Crystal & Space group & System & Theory & Remark & ΔE relative to the C2/m ordered structure (56% unlike pairs) [meV atom⁻¹] \\
\hline
BiSbTe$_{3}$ & C2/m, #12 & C2/m order with 67% unlike pairs & DFT-LDA & doubtful: it includes the strain energy of another functional's geometry & 1.001 \\
Sn$_{3}$S$_{2}$Se$_{4}$ & C2/m, #12 & C2/m order with 33% unlike pairs & r²SCAN+rVV10 & doubtful: it includes the strain energy of another functional's geometry & -0.844 \\